Mg$_2$ZnO$_3$ [Immm, no. 71], (001) surface, 13.5 Å slab / DFT-PBEsol / mean distance to the nearest neighbour 2.060 Å / distance between the film's outermost nuclei 11.96 Å / shortest distance between two atoms 1.997 Å